Simulation summary

* the aqueous reaction H3PO4 + Ta(O)(OH)2(NHTa(O)(OH)2) → Ta(O)(OH)2(OP(O)(OH)2) + Ta(O)(OH)2(NH2), undissociated molecules at 1 mol/L in pure water, no explicit solvent: ωB97M-V/C-PCM//B3LYP-D4 (remark: checked against only a few measurements) ΔG at 25 °C -26.7 kJ mol⁻¹
* aqueous cleavage of the Ga-O bond of Ga(OH)2(H2O)-OSn(OH)3 (a cluster model of an oxide of In, Ga, Zn or Sn, such as IGZO or ITO) by F⁻, extra explicit waters: 3, etchant: 1 M, path: new group binds to the metal first: ωB97M-V/SMD//B3LYP-D4 (remark: this method missed its lab check; the change with temperature is unreliable; the metal has fewer neighbors than in many solids, so may react far more easily than its film; the metal may hold too few waters; ωB97M-V's barriers on metals are below measured ones; forms with a further bridge, which can be much lower, were left out) ΔG‡ at 80 °C (maximum rise in G from the reactants or any prior minimum) 22.1 kJ mol⁻¹, log10 of the per-bond transition state theory rate in s⁻¹ at 80 °C in 1 M etchant 9.6
* α-quartz SiO2 (P3221), Cu on Si's site, charge -1, spin 1, about C2 symmetry, nucleus: Si with 4 O at 1.58 to 1.63 Å, 3.14 Å from the atom with the most spin, mean of 2 alike: HSE06 (remark: the isotropic part lacks core polarization) ²⁹Si principal hyperfine coupling constant (smallest in magnitude) 0.07 MHz, middle principal silicon-29 HFC value by magnitude 0.83 MHz, ²⁹Si HF tensor principal value A_ii (largest in magnitude) -1.80 MHz
* gas-phase ion-pair formation e⁻ + Ru(acac)2(CO) → Ru(acac)(CO)⁺ + acac⁻ + e⁻, acac: acetylacetonato: PBE0-D3(BJ)//ωB97X-D3(BJ) (remark: not checked against measurements) minimum energy thermochemically required for the reaction at 0 K 8.16 eV